DFT results

crystal & symmetry & system & theory & result \\
\hline
KNp$_2$Te$_6$ & Immm, No. 71 & ε$_{biax}$ = +3% in the (001) plane & WC & density of states within about 0.2 eV of the Fermi energy 2.055 states/eV per atom; spin polarization near the Fermi level 91.31 % \\
Fe$_6$CdSi & R$\bar{3}$m, No. 166 & NSP calculation & DFT-PBEsol & cell parameter a 3.923 Å; density 8.672 g/cm3; mean distance to the closest neighbouring atom 2.322 Å \\